Computed values

formula; system; theory; remark; result
a P vacancy near the interface of pseudomorphic In0.5Ga0.5As on InP(001); 2.3 Å into the InP from interface 1, at a site bonded to 4 In; HISS; "one site in one model; the same calculation in HSE06 missed its lab check"; ε(+1/-1) − E_VBM, In0.5Ga0.5As 0.82 eV
arsenic on the gallium site near the interface of Al2O3 on cation-terminated In0.5Ga0.5As(001); distance into In0.5Ga0.5As from interface 1: 0.6 Å (upper cation-terminated (001) face of In0.5Ga0.5As, Al2O3 overlayer); HISS; "one site in one model; the same calculation in HSE06 missed its lab check"; ε(+2/0) − E_VBM, In0.5Ga0.5As 0.58 eV